At the TPSS level, AlGa2In2P5 in Imm2, #44 shows a calculated band gap of 1.43 eV.